Within MACE-MPA-0 (machine-learned potential), Sr2TlIO6 (R3, #146) is found to have an elastic constant C44 of 25.29 GPa, a Poisson's ratio (Hill average) of 0.345, a longitudinal speed of sound in a polycrystal of 4.280 km/s, a transverse speed of sound in a polycrystal of 2.082 km/s and an elastic Debye temperature of 266.1 K.

wurtzite BeSe was studied in SevenNet-l3i5+D3(BJ) (machine-learned potential), where its energy relative to the zinc blende structure equals 1.66 meV/atom.

Sn2SiC (P3m1, #156) (uniaxial [0001] strain of +2%, laterally clamped) was studied in PET-OMat-S (machine-learned potential), where its lowest optical phonon at the zone centre (negative if imaginary) equals 66.91 cm⁻¹.

IrCu2Ga (P4/mmm, #123) was studied in LDA, where its density of states within about 0.2 eV of the Fermi level equals 0.279 states/eV per atom and its mean Fermi velocity equals 6.256 10⁵ m/s.

Within r²SCAN+D3(BJ), COSe (R3m, #160) is found to have a volume of 22.7 Å³ per atom.

Within PBEsol, CdIn4As4S (R3m, #160) (remark: without LO-TO splitting) is found to have a highest zone-center phonon of 296 cm⁻¹.

MoPt4 (I4/m, #87) (+1% biaxial (001) strain at constant perpendicular cell length) was studied in HSE06, where its calculated band gap equals 0.00 eV.

MgCdZn5O7 (R3m, #160) was studied in HSE06, where its calculated band gap equals 2.03 eV.

AgSO4 (P-1, #2) ((010) biaxial strain, ε = +3%) was studied in PBEsol, where its density of states within about 0.4 eV of the Fermi level equals 0.310 states/eV per atom, its energy relative to the unstrained cell equals 2.407 meV/atom and its mean in-plane stress, positive in tension equals 0.879 GPa.

Within SevenNet-l3i5 (machine-learned potential), LaIn2BiTe4 (P2/m, #10) ((001) biaxial strain, ε = +1.2%) is found to have an energy relative to the unstrained cell of 1.024 meV/atom and a mean in-plane stress, positive in tension of 0.367 GPa.

β-W (uniaxial [110] strain of +1%, laterally clamped) was studied in r2SCAN (remark: without LO-TO splitting), where its highest zone-center phonon equals 246 cm⁻¹.

Within HSE06, Au2CrO2 (P-3m1) (+1% biaxial strain in the (0001) plane) is found to have a spin polarisation near the Fermi level of 74.71 %, a largest spin moment on one atom of 2.600 μB, an energy relative to the unstrained cell of 2.124 meV/atom and a mean in-plane stress, positive in tension of 2.640 GPa.